Calculated properties

Crystal	Symmetry	System	Theory	Remark	Result
single tungsten atom on free-standing graphene with a divacancy whose 4 rim carbons each carry one H	-	-	RPBE on r²SCAN+rVV10 geometries	the same calculation in r2SCAN+rVV10 missed its lab check	energy relative to the free atom (at the transition state for passing through) 0.55 eV; energy relative to an adatom on the pristine sheet (at the transition state for passing through) 0.60 eV
cubic silicon (Si)	Fd-3m, no. 227	gallium replacing silicon at the Frank partial dislocation bordering an inserted extra plane, Burgers vector 1/3⟨111⟩, line along ⟨110⟩, fault plane (111), core structure: 5/7 ring, with every atom fourfold, one defect per 15.4 Å of line	r2SCAN meta-GGA	this method missed its lab check	binding energy to the dislocation (positive if they attract, charge -1) 0.48 eV
C2H6* on Si-terminated CoSi2(111)	-	-	RPBE//rev-vdW-DF2	the same calculation in rev-vdW-DF2 missed its lab check	adsorption energy (negative if bound) 0.10 eV; formation energy (against CH4(g) and H2(g)) 0.93 eV
alpha-quartz silica	-	Zn dopant on a Si site, charge -1, spin 1/2, about C2 symmetry, nucleus: Si with 4 O at 1.60 to 1.61 Å, 4.1 Å from the atom with the most spin, mean of 2 alike	HSE06 hybrid DFT	-	net spin on the atom (in its Voronoi cell) 0.001 electrons
bixbyite indium oxide	Ia-3, no. 206	Mo dopant on an In site, Wyckoff position 24d, coordinated by 6 O at an average distance of 2.19 Å	r2SCAN meta-GGA	-	distance from the Mo atom to its nearest neighbour, O (charge +3) 1.86 Å; displacement of the Mo atom from the lattice site (charge +3) 0.06 Å; distance from the Mo atom to its nearest neighbour, O (charge +2) 1.90 Å; displacement of the Mo atom from the lattice site (charge +2) 0.04 Å; distance from the Mo atom to its nearest neighbour, O (charge +1) 2.01 Å; displacement of the Mo atom from the lattice site (charge +1) 0.02 Å
gaseous Al(NCO)2	-	name: bis(isocyanato)aluminium	B2GP-PLYP-D3(BJ)//ωB97X-D3(BJ)	not checked against measurements	vertical ionization energy 8.65 eV; adiabatic ionization energy 7.58 eV; vertical electron affinity 1.75 eV; adiabatic electron affinity 2.31 eV; anion vertical detachment energy 2.86 eV
hydroxylated monoclinic HfO2 (-111) facet with 2.3 terminal OH and 2.3 μ-OH groups per nm²	-	surface Hf atom (bonded to 5 O; 1.6 Å below the adsorbate-free surface's top heavy atom) beside the adsorbed product of the step O-H* + (O)2Hf(NEtMe)2* → (O)3Hf(NEtMe)* + HNEtMe (earlier: Hf(NEtMe)4 binds at O-H and loses NEtMe as HNEtMe, then the grafted group loses NEtMe as HNEtMe to another O-H), adsorption density 0.76 nm⁻²	HSE06 ΔSCF on r²SCAN+rVV10 geometries	its lab check passed, but had no case like this; its calibration, in a metal, may not carry over; the product may have lower forms; less sure for a transition metal in a compound	core-level Hf 4f7/2 binding energy (from the vacuum level of the adsorbate-free surface, calibrated to one measured line) 21.36 eV
a-InGaZnO4	-	11 O atoms (those within 4 Å of the defect) at interstitial H (charge -1; as H on metal; nearest metals Zn at 1.7 Å, Zn at 1.8 Å, In at 2.2 Å, Zn at 2.5 Å and In at 3.2 Å)	r2SCAN meta-GGA	not checked against measurements; a learned potential made the glass; usually not the lowest form at this charge; without the cell's charged background, about 0.2 eV higher per unit of positive charge	mean initial-state O 1s binding-energy shift (relative to the same atoms without the defect) -0.18 eV
rhombohedral Al5Mo	R-3c, no. 167	jump of one matrix aluminum atom into an adjacent vacant aluminum site, migration between crystallographically equivalent Al sites (12c), jump length 2.83 Å, jump vector [-0.33, -0.67, 0] in units of the cell vectors	PBEsol + a wind-force scattering model	the same calculation in r2SCAN missed its lab check; its sign is often wrong in transition metals	electron-wind coefficient K, the wind's effective charge times the resistivity (negative if pushed along the electron flow) (current along the jump) -55 μΩ cm
CCNC* dissociation into C2* and CN* on the Al/Co-terminated CoAl(110) surface	-	-	rev-vdW-DF2	this method missed its lab check	activation barrier from the adsorbed reactant 0.80 eV
cubic rhodium (Rh)	Fm-3m, no. 225	tantalum replacing rhodium at the intrinsic stacking fault on the (111) plane	r2SCAN meta-GGA	-	Bader charge of Ta (on the site nearest the fault plane) 1.61 e; distance from Ta to its nearest atom (on the site nearest the fault plane) 2.675 Å; Bader charge of Ta (far from the fault) 1.62 e; distance from Ta to its nearest atom (far from the fault) 2.681 Å; relaxation volume (far from the fault) 3.5 Å³
isolated neutral Kr–Hg diatomic system	-	lowest-energy state found, μ > 0 for Hg(δ+) polarity	scalar-relativistic r²SCAN	-	dipole moment (1.4 Å apart) -3.93 D; dipole moment (1.5 Å apart) -4.09 D; dipole moment (1.6 Å apart) -4.15 D; dipole moment (1.8 Å apart) -3.99 D; dipole moment (2 Å apart) -3.52 D; dipole moment (2.2 Å apart) -2.90 D
gaseous Ti(OtBu)2⁺	-	cation of: bis(tert-butoxo)titanium	ωB97M-V//ωB97X-D3(BJ)	-	ground-state spin multiplicity 2
α-AlF3(11-20)	-	reaction Al* + 3 F* + H(Me2amd)(g) → Al vacancy + AlF2(Me2amd)(g) + HF(g) (Me2amd = N,N'-dimethylacetamidinate) at a top Al atom (originally bonded to 5 F), 1.39 nm² cell	HSE06-D3(BJ)//r²SCAN+rVV10	r2SCAN+rVV10 missed its lab check on which materials etch	overall reaction energy per atom removed 3.43 eV
amorphous Si3N4 with 4.3 NH2 and 4.3 NH per nm²	-	reaction N-H* + Si2Cl6 → N-Si(SiCl3)Cl2* + HCl, 1.16 nm² cell	rev-vdW-DF2//r²SCAN+rVV10	r2SCAN+rVV10 missed its lab check on barriers; its edge-sharing tetrahedra may be unusually reactive; one patch of a glass that a learned potential made; the slab has a lower form	transition-state energy (relative to the separated reactants) -0.46 eV
gas-phase ion-pair formation e⁻ + W(CO)(PH3) → W(PH3)⁻ (rearranged) + CO⁺ + e⁻	-	-	r²SCAN-D4//ωB97X-D3(BJ)	not checked against measurements	thermochemical threshold energy at 0 K 13.96 eV
Ir	Fm-3m	free-standing 2.22 nm thick (111) film, 10 atomic layers	r2SCAN meta-GGA	this method missed its lab check on elements' work functions	work function 5.54 eV
supported Rh_4 cluster on bare AlN(10-10)	-	adsorbed without reacting with the surface	rev-vdW-DF2	the same calculation in r2SCAN+rVV10 missed its lab check; a larger cell may hold a lower, longer shape	energy of the heaped or upright form less the flat-lying form 0.50 eV
an N vacancy near the interface of h-BN on monolayer MoS2	-	1.8 Å into the h-BN from interface 1, at a site bonded to 3 B	TASK	one site in one model; shallow levels aren't counted	stable charge across the gap of monolayer MoS2 1 e
NO* → N* + O* on Ru(0001)	-	-	rev-vdW-DF2	not checked against measurements	reaction energy (each species adsorbed separately) -2.35 eV
clean (110) surface of RuAl	-	O atom (bonded to C, and to Ru of the surface; O-C 1.24 Å, O-surface Ru 2.17 Å; one of 3 alike) of intact adsorbed W(CO)6, adsorption density 1.00 nm⁻²	r²SCAN ΔSCF on r²SCAN+rVV10 geometries	its lab check passed, but had no case like this; at best metastable, as a reacted form is lower	core-level O 1s binding energy (from the Fermi level, calibrated to one measured line) 530.90 eV
O dopant on the N sublattice at the (11-20)-plane 180° domain wall in wurtzite AlN	-	armchair inversion domain boundary, charge state +1, one defect per 107 Å² of wall area	LDA on r²SCAN+rVV10 geometries	not checked against measurements; uncorrected for its images' field, which can attract the wall	binding energy to the wall (positive if they attract) 0.110 eV; size of its energy difference between the two domains 0.000 eV
In-Ga-Zn oxide (amorphous, 2:1:1 metal atomic ratio)	-	O atom (bonded to 1 In and 2 Ga; 3.27 Å from the defect) at an O vacancy holding one H (charge +1; as H on metal; the missing O was bonded to 1 In and 2 Ga; nearest metals Ga at 1.8 Å, In at 2.0 Å, Ga at 2.7 Å, Zn at 3.2 Å and In at 3.3 Å)	r2SCAN meta-GGA	not checked against measurements; a learned potential made the glass; without the cell's charged background, about 0.2 eV higher per unit of positive charge; with the core hole its sign may differ	initial-state O 1s binding-energy shift (relative to its element's mean in the defect-free film) -0.10 eV; initial-state O 1s binding-energy shift (relative to the same atom without the defect) 0.00 eV
orthorhombic ReCoB	Pnma, no. 62	r2SCAN-relaxed structure, b < a < c	r²SCAN+SOC + Boltzmann transport with a constant mean free path	not checked against measurements	transverse orbital magnetoresistance Δρ/ρ (averaged over three axes, with field times mean free path at 100 T nm) 2.0 %; transverse orbital magnetoresistance Δρ/ρ (averaged over three axes, with field times mean free path at 1000 T nm) 51 %; longitudinal orbital magnetoresistance Δρ/ρ (averaged over three axes, with field times mean free path at 100 T nm) 0.50 %; longitudinal orbital magnetoresistance Δρ/ρ (averaged over three axes, with field times mean free path at 1000 T nm) 8.8 %